First-principles data

Crystal & Symmetry & Case & Functional & Remark & Result \\
\hline
LiLaW2O8 & I-4 & -3% biaxial strain in the (001) plane & DFT (PBEsol) & - & E_strain 13.56 meV per atom; ⟨σ_∥⟩ (tension positive) -5.510 GPa \\
cubic BaZrO3 & Pm-3m & -0.75% biaxial strain in the (001) plane & rigid-ion Morse (force field) & - & E_strain 2.257 meV per atom; ⟨σ_∥⟩ (tension positive) -3.328 GPa \\
Co₉NbTa₂ & P-3m1 & -1% equibiaxial strain in (10-10) & PET-MAD-S 1.6 (machine-learned potential) & - & E_strain 3.850 meV per atom; ⟨σ_∥⟩ (tension positive) -5.279 GPa \\
Al₂PSbZr₄ & Pm & +3% equibiaxial strain in (001) & MACE-MPA-0 (machine-learned potential) & - & E_strain 18.70 meV per atom; ⟨σ_∥⟩ (tension positive) 4.924 GPa \\
Ag₁₃Mg₃ & P4mm & -3% equibiaxial strain in (001) & PET-OMAD-S (machine-learned potential) & - & E_strain 11.19 meV per atom; ⟨σ_∥⟩ (tension positive) -3.362 GPa \\
AlGaIn₂Sb₄ & P-4m2 & +3% uniaxial deformation along [001] & DFT (PBEsol) & - & E_strain 3.988 meV per atom; tension-positive uniaxial stress 1.394 GPa \\
CGe₅ & P-62m & +1% equibiaxial strain in (0001) & PET-MAD-S 1.6 (machine-learned potential) & - & E_strain 2.428 meV per atom; ⟨σ_∥⟩ (tension positive) 2.044 GPa \\
Al₃GaN₄ & P3m1 & -0.8% uniaxial deformation along [0001] & LAK & - & E_strain 0.976 meV per atom; tension-positive uniaxial stress -3.044 GPa \\
ZrSiO4 & Imm2 & +1.2% shear strain between [100] and [001] & DFT (PBE) & - & E_strain 0.150 meV per atom; shear stress 0.211 GPa \\
CuAu-ordered AsGa₂P & - & +3% (001) biaxial strain, out-of-plane dimension fixed & DFT (PBEsol) & - & E_strain 20.04 meV per atom; ⟨σ_∥⟩ (tension positive) 4.653 GPa \\
Nb3Sn & Pm-3m & -1.5% biaxial strain in the (111) plane & SevenNet-l3i5 (machine-learned potential) & - & E_strain 2.595 meV per atom; ⟨σ_∥⟩ (tension positive) -1.538 GPa \\
MoS₈W₃ & Imm2 & [001], [010] shear strain component = +3% & PBE+D3(BJ) & - & E_strain 1.022 meV per atom; shear stress 0.605 GPa \\
BiSbTe₃ & R3m & [11-20], [1-100] shear strain component = +3% & PBE+D3(BJ) & - & E_strain 2.707 meV per atom; shear stress 0.876 GPa \\
AlGaO₆Sc₂ & Cm & +0.75% uniaxial deformation along [100] & SevenNet-0 (machine-learned potential) & - & E_strain 0.268 meV per atom; tension-positive uniaxial stress 1.018 GPa \\
N₇Sc₅Y₂ & R-3m & +3% (0001) biaxial strain, out-of-plane dimension fixed & PET-MAD-S 1.6 (machine-learned potential) & - & E_strain 28.35 meV per atom; ⟨σ_∥⟩ (tension positive) 11.64 GPa \\
Pt3S3Te2Se & - & sheet, +2% biaxial strain in its plane & PET-OMAD-S (machine-learned potential) & - & E_strain 6.828 meV per atom; average in-plane stress (tensile positive) 1.335 N/m \\
K3Cd2Cl7 & I4/mmm & -2.25% biaxial strain in the (100) plane, other dimensions held & DFT (PBE) & - & E_strain 6.734 meV per atom; ⟨σ_∥⟩ (tension positive) -1.460 GPa \\
HfO₈Ti₂V & Cmmm & +1.6% (010) biaxial strain, out-of-plane dimension fixed & PET-OMat-S (machine-learned potential) & - & E_strain 9.965 meV per atom; ⟨σ_∥⟩ (tension positive) 8.633 GPa \\
Ag₂O₂Pb & C2/c & +3% (001) biaxial strain, out-of-plane dimension fixed & CHGNet 0.3.0 (machine-learned potential) & - & E_strain 6.944 meV per atom; ⟨σ_∥⟩ (tension positive) 1.826 GPa \\
Mg3CTe & Pm-3m & +1.6% biaxial strain in the (001) plane & PET-OMat-S (machine-learned potential) & - & E_strain 3.707 meV per atom; ⟨σ_∥⟩ (tension positive) 1.957 GPa \\
Ge3C & P3m1 & +3% shear strain between [1-100] and [0001] & PET-MAD-S 1.6 (machine-learned potential) & - & E_strain 2.623 meV per atom; shear stress 1.670 GPa \\
Ti3AlN & Pm-3m & +1.5% biaxial strain in the (001) plane & DFT (PBE) & - & E_strain 2.914 meV per atom; ⟨σ_∥⟩ (tension positive) 2.605 GPa \\
CrSb₂ & Fdd2 & -3% equibiaxial strain in (010) & DFT (PBE) & doubtful & E_strain 21.02 meV per atom \\
CdO₄Zn₃ & Pm & +2% uniaxial deformation along [010] & DFT (PBEsol) & - & E_strain 1.504 meV per atom; tension-positive uniaxial stress 1.889 GPa \\